DFT results

With PBEsol, we obtain for a (001)-oriented film of Ni4Al (about 7 Å thick, with In for the outermost Al) a computed band gap of 0.00 eV.
With PBEsol+SOC, we obtain for a (110)-oriented surface of tetragonal Ti3Au5 (P4/mmm) (4.8 Å film) a computed band gap of 0.00 eV.
With HSE06, we obtain for a (11-20)-oriented surface of trigonal Zr4CN3 (P-3m1) (6.4 Å film) a computed band gap of 0.00 eV.
Calculations on a (111)-oriented surface of cubic Hf2Ru6C (Fm-3m) (18.3 Å film) with PBEsol yield a computed band gap of 0.00 eV.
Calculations on Ca3SnSe4 (Pm-3m) with HSE06 yield a computed band gap of 0.38 eV.
With PBEsol, we obtain for monoclinic MnSbTe (P2_1/c) a computed band gap of 0.00 eV.
Calculations on a (010)-oriented film of TiIr (about 8 Å thick ({110} on the underlying tetragonal axes), with Ni for the outermost Ir) with HSE06 yield a computed band gap of 0.00 eV.
With GAM, we obtain for an atomically thin sheet of rhombohedral Hf3VTe8 (R-3m) (1 layer) a computed band gap of 0.00 eV.
With r2SCAN+SOC, we obtain for monoclinic Hf5Ti3Mo6 (Pm) a computed band gap of 0.00 eV.
Calculations on a (110)-oriented surface of orthorhombic SnSTe (Imma) (11.1 Å film) with HSE06 yield a computed band gap of 0.65 eV.
With HSE06, we obtain for a (11-20)-oriented film of GdB2 (about 8 Å thick) a computed band gap of 0.00 eV.
With GW (G0W0@r2SCAN), we obtain for an atomically thin sheet of orthorhombic Ge2SeTe (Pmc2_1) (2 layers) (remark: doubtful: the cells may differ in a second way, such as a distortion that only some of them made, so their differences needn't come from the stated change) a computed band gap of 0.94 eV.